First-principles data

crystal & symmetry & theory & remark & result \\
\hline
Tl(0001) [P6$_3$/mmc] deposited on Hf$_2$N$_2$S(0001) [P-3m1] & - & r2SCAN+rVV10 & this method failed a lab check: work of separation & separation work 0.722 J/m² \\
Al(100) [Fm-3m] deposited on Y$_2$O$_3$(110) [Ia-3] & - & r2SCAN+rVV10 & - & shortest film–substrate distance 1.78 angstrom; interface dipole (ID) 2.64 eV \\
HfTaN3 & Pnma & r²SCAN & - & net magnetization 0.00 μB per atom \\
P63/mmc SrIn2P2(0001) on P63mc CdS(0001)B, fit 3 & - & r2SCAN+rVV10 & - & separation work 1.26 J/m²; shortest film–substrate distance 2.45 angstrom; interface dipole (ID) -1.43 eV \\